DFT results

When the recoil ejection of F from the surface of slab of Si(100)-(2×1) with each dimer atom capped by one H and 6.8 caps per nm² subsequently exchanged for F (primary knock-on atom F in the topmost position, 1 F–Si bond to the slab, directed along the normal toward vacuum, 1.18 nm² cell, 0 K) is calculated with r2SCAN molecular dynamics (remark: this method missed its lab check on differences between elements' cohesive energies; from the kinematics of one elastic head-on hit from behind, so not a sputtering threshold), the kinematic minimum of the He ion energy for producing the threshold recoil is 11.8 eV, the kinematic minimum of the Ne ion energy for producing the threshold recoil is 6.79 eV, the kinematic minimum of the Ar ion energy for producing the threshold recoil is 7.76 eV, the kinematic minimum of the Kr ion energy for producing the threshold recoil is 11.3 eV, the kinematic minimum of the Xe ion energy for producing the threshold recoil is 15.4 eV and the threshold electron energy for knock-on ejection is 55.7 keV.

When the recoil ejection of O from the surface of bare α-quartz SiO2(0001), closed by siloxane bridges (oxygen at the very top of the slab, attached through 2 O–Si bonds, recoiling perpendicularly outward, 0 K, 1.44 nm² cell) is calculated with r2SCAN molecular dynamics (remark: not checked against measurements; from the kinematics of one elastic head-on hit from behind, so not a sputtering threshold), the kinematic minimum of the He ion energy for producing the threshold recoil is 16.0 eV, the kinematic minimum of the Ne ion energy for producing the threshold recoil is 10.4 eV, the kinematic minimum of the Ar ion energy for producing the threshold recoil is 12.5 eV, the kinematic minimum of the Kr ion energy for producing the threshold recoil is 19.0 eV, the kinematic minimum of the Xe ion energy for producing the threshold recoil is 26.4 eV and the threshold electron energy for knock-on ejection is 69.8 keV.